DFT results

According to PBEsol at r2SCAN's lattice, a complex of a Mg dopant on a Ti site and a H interstitial in rutile titanium dioxide (charge -1, C1 symmetry) (remark: the perfect host has unstable modes in r2SCAN) has a bond length H-O (at the defect) of 0.993 Å and a distance H···O (to the nearest acceptor that the defect's H faces) of 2.029 Å.

According to RPBE at r2SCAN's lattice, a complex of a vacancy on the O sublattice and a H interstitial in α-quartz germanium dioxide [P3121] (charge -1, C2 symmetry) (remark: the structure may be metastable in r2SCAN) has a bond length H-O (at the defect) of 0.975 Å and a distance H···O (to the nearest acceptor that the defect's H faces) of 2.078 Å.